| compound | case | functional | result |
|---|---|---|---|
| monoclinic Ga₂O₃ | complex formed by an iron atom occupying a gallium lattice site and a lithium atom occupying a gallium lattice site, charge +1, spin 3, on the Ga site with 4 O at a mean 1.84 Å and the Ga site with 6 O at a mean 2.00 Å, about C1 symmetry, nucleus: Li with 4 O at 1.85 to 1.96 Å, part of the defect, 3.32 Å from the atom with the most spin | DFT-HSE06 | isotropic ⁷Li hyperfine coupling a -0.73 MHz; axial ⁷Li hyperfine coupling b (A∥ = a + 2b) 0.49 MHz; quadrupole coupling eQVzz/h of ⁷Li 0.18 MHz; net spin on the atom (in its Voronoi cell) -0.003 electrons; net s spin on the atom (in its PAW sphere) -0.001 electrons; net p spin on the atom (in its PAW sphere) -0.001 electrons |
| wurtzite GaN | complex formed by a calcium atom occupying a gallium lattice site and a lithium atom occupying a gallium lattice site, charge -2, spin 1/2, about Cs symmetry, nucleus: Li with 4 N at 1.99 to 2.07 Å, part of the defect, 2.07 Å from the atom with the most spin | DD-PBE0 on HSE06 geometries | isotropic ⁷Li hyperfine coupling a -3.57 MHz; axial ⁷Li hyperfine coupling b (A∥ = a + 2b) 2.57 MHz; quadrupole coupling eQVzz/h of ⁷Li -0.17 MHz; net spin on the atom (in its Voronoi cell) 0.003 electrons |